First-principles data

r²SCAN+rVV10 predicts that C<sub>14</sub>H<sub>8</sub>O<sub>4</sub> in P2<sub>1</sub>/c has a hole effective mass along the b axis of 3.9 m₀, a hole mass m<sub>h</sub> at 21 degrees from [101] of 4.5 m₀ and a hole mass m<sub>h</sub> at 26 degrees from [10−1] of 28 m₀.
r²SCAN+rVV10 gives C6H4BrHgNO2 in C2/c a formation energy relative to the convex hull of 246 meV atom⁻¹, a cohesive energy per atom of 4.83 eV atom⁻¹, a ρ of 3.65 g/cc and a heat of formation with spin-orbit effects included of -0.278 eV atom⁻¹.